Simulation summary

According to MEAM (force field), MnNi$_2$Co (I4/mmm) has a bulk elastic modulus of 184 GPa. According to SOGGA, Y$_6$NbS$_{12}$ (R$\bar{3}$) has a density of states within about 0.4 eV of the Fermi energy of 0.498 states/eV per atom. According to r2SCAN+rVV10, ordered Mo$_{0.75}$W$_{0.25}$Te$_2$ (Imm2) (biaxially strained by -0.75% in the (010) plane) has a strain energy of 1.531 meV per atom and a mean in-plane stress (negative in compression) of -1.194 GPa. At the r²SCAN level, MgCoFe$_2$B (P4/mmm) shows a ΔH$_f$ of 0.12 eV atom⁻¹. According to PBEsol, MgY$_2$Ni$_9$ (R3m) has a bulk elastic modulus of 152 GPa. At the HSE06 level, MgHfPb$_2$O$_6$ (F$\bar{4}$3m) shows a cell volume per atom of 14.0 A^3/atom. According to HSE06, ScSiO (R$\bar{3}$m) (remark: doubtful: it includes the strain energy of another functional's geometry) has a ΔH$_f$ of -2.20 eV atom⁻¹. At the TPSSh level, C$_2$H$_4$As$_4$ (Cc) shows a calculated band gap of 2.19 eV. At the mBEEF level, SrBiFeNbO$_6$ (R3) (biaxially strained by -1.5% in the (0001) plane) shows a cell volume per atom of 13.3 A^3/atom. At the r²SCAN level, Fr$_2$NiH$_4$ (I4/mmm) (under 4.5 GPa pressure) shows an average electron effective mass of 0.42 m_0. According to HSE06+D3, C$_{26}$H$_{16}$Te$_2$ (P2$_1$/c) has a mean distance d$_{avg}$ of the 2 nearest atoms from the Te site of 2.074 Å. According to PET-OMat-S (machine-learned potential), Rh$_5$AgP (P4/mmm) has a cell volume per atom of 14.6 A^3/atom.